First-principles data

1. Sc2ZnGa [Fm-3m], (110) surface, 4.7 Å film: N12 (remark: doubtful) density of states within about 0.2 eV of the Fermi energy 1.225 states/eV per atom
2. Zn2Ca3Sr4 [C2/m]: PBEsol density of states within about 0.2 eV of the Fermi energy 1.257 states/eV per atom, polycrystalline shear modulus in the Voigt-Reuss-Hill approximation 4.56 GPa, E_VRH 12.56 GPa, Voigt-Reuss-Hill Poisson ratio ν_VRH 0.378, polycrystalline P-wave velocity 2.876 km s⁻¹, transverse sound velocity v_t of the polycrystalline aggregate 1.272 km s⁻¹
3. CoIr3Si2 [Pmc2_1], (110) facet, 3.5 Å slab: PBEsol density of states within about 0.2 eV of the Fermi energy 1.333 states/eV per atom, spin polarisation in the vicinity of the Fermi level -28.24 %, largest atomic spin magnetic moment 1.611 μ_B
4. Fe3Al2 [Fdd2], (010) surface, 12.3 Å film: PBEsol (remark: doubtful: the cells may differ in a second way, such as a distortion that only some of them made, so their differences needn't come from the stated change) density of states within about 0.2 eV of the Fermi energy 0.755 states/eV per atom, spin polarisation in the vicinity of the Fermi level -23.74 %, largest atomic spin magnetic moment 2.284 μ_B
5. Pd4AuIn [C2/m], (010) surface, 3.9 Å film: PBEsol density of states within about 0.2 eV of the Fermi energy 0.776 states/eV per atom
6. Ti5As2S [Pbam], (100) surface, 10.2 Å film: PBEsol density of states within about 0.2 eV of the Fermi energy 1.034 states/eV per atom
7. CrZrB [P4/nmm]: PBEsol density of states within about 0.2 eV of the Fermi energy 0.618 states/eV per atom, polycrystalline shear modulus in the Voigt-Reuss-Hill approximation 96.41 GPa, E_VRH 249.3 GPa, C11 285.3 GPa, C12 228.9 GPa, C13 111.9 GPa
8. Al2AsSb [R-3m], (010) facet, 7.6 Å slab: PBEsol density of states within about 0.2 eV of the Fermi energy 0.449 states/eV per atom
9. BiLa2Te [R-3m]: r²SCAN+D4 density of states within about 0.2 eV of the Fermi energy 0.474 states/eV per atom, avg. Fermi velocity v_F 5.638 10⁵ m/s
10. NiTiSc [P-62m], (10-10) facet, 3.6 Å slab: HSE06 density of states within about 0.2 eV of the Fermi energy 0.533 states/eV per atom, spin polarisation in the vicinity of the Fermi level -8.57 %, largest atomic spin magnetic moment 1.187 μ_B
11. CsF2 [I4/mmm], (001) facet, 17.8 Å slab: HSE06 density of states within about 0.2 eV of the Fermi energy 0.422 states/eV per atom
12. Ti2TaSi6 [C222]: LDA density of states within about 0.2 eV of the Fermi energy 0.303 states/eV per atom
13. In4Rh5Mn [P4/mmm], (110) facet, 6.7 Å slab: HSE03 density of states within about 0.2 eV of the Fermi energy 0.355 states/eV per atom, spin polarisation in the vicinity of the Fermi level -3.07 %, largest atomic spin magnetic moment 4.335 μ_B
14. Mo2NbSe6 [Cm], free-standing 2D crystal, 2-layer stack: r²SCAN+D3(BJ)-ATM density of states within about 0.2 eV of the Fermi energy 0.439 states/eV per atom
15. Pt3Ir [Pm-3m], (111) facet, 13.5 Å slab: HSEsol (remark: doubtful) density of states within about 0.2 eV of the Fermi energy 1.136 states/eV per atom
16. alpha″-Fe8N, (101) facet, 12.4 Å slab: PBEsol density of states within about 0.2 eV of the Fermi energy 0.872 states/eV per atom, spin polarisation in the vicinity of the Fermi level -19.94 %, largest atomic spin magnetic moment 2.869 μ_B
17. AuRu4Sc5 [P4/mmm], (101) facet, 9.4 Å slab: r²SCAN+SOC density of states within about 0.2 eV of the Fermi energy 0.703 states/eV per atom
18. LaIrSn3 [I4mm]: rVV10 density of states within about 0.2 eV of the Fermi energy 0.355 states/eV per atom
19. Pt4AuCu [P4/mmm]: vdW-DF3-opt2 density of states within about 0.2 eV of the Fermi energy 1.249 states/eV per atom
20. MoPt3Cu2 [P4/mmm]: PBEsol density of states within about 0.2 eV of the Fermi energy 0.612 states/eV per atom
21. TiPdGe [P63mc], (11-20) surface, 6.3 Å film: r2SCAN density of states within about 0.2 eV of the Fermi energy 0.866 states/eV per atom
22. AlIn2F6 [C2/m], (010) facet, 10.8 Å slab: LDA density of states within about 0.2 eV of the Fermi energy 0.061 states/eV per atom
23. HfZrBiSb, (11-20) film, about 10 Å thick, with Sn for the outermost Bi: PBEsol density of states within about 0.2 eV of the Fermi energy 0.707 states/eV per atom
24. GaAu2BaGe [P4/nmm], (100) facet, 4.6 Å slab: HSE06 (remark: doubtful) density of states within about 0.2 eV of the Fermi energy 0.331 states/eV per atom
25. In2AgNi2 [P3m1], (11-20) facet, 4.3 Å slab: HSEsol (remark: doubtful) density of states within about 0.2 eV of the Fermi energy 0.465 states/eV per atom
26. BiPdMg4 [C2/c], (001) facet, 7.9 Å slab: r2SCAN density of states within about 0.2 eV of the Fermi energy 0.368 states/eV per atom
27. U3O8 [Cmmm], (100) surface, 6.9 Å film: PBEsol (remark: doubtful) density of states within about 0.2 eV of the Fermi energy 1.215 states/eV per atom, spin polarisation in the vicinity of the Fermi level 98.73 %
28. CuLiNaF6 [P312]: LDA density of states within about 0.2 eV of the Fermi energy 0.591 states/eV per atom, spin polarisation in the vicinity of the Fermi level 98.49 %, largest atomic spin magnetic moment 0.445 μ_B
29. Bi4Sc5Se [I4/mmm]: HSE06 density of states within about 0.2 eV of the Fermi energy 0.224 states/eV per atom
30. Sc3Se [Cmcm], (001) facet, 12.7 Å slab: r2SCAN density of states within about 0.2 eV of the Fermi energy 1.135 states/eV per atom
31. InSc2Se [R-3m]: r²SCAN+SOC density of states within about 0.2 eV of the Fermi energy 0.532 states/eV per atom, avg. Fermi velocity v_F 4.040 10⁵ m/s
32. LuPb2 [I4/mmm], (100) surface, 5.8 Å film: HISS density of states within about 0.2 eV of the Fermi energy 0.698 states/eV per atom